First-principles data

At the r2SCAN meta-GGA level, MgIr2Al in Pmma shows a mean atomic volume of 14.0 Å^3/atom.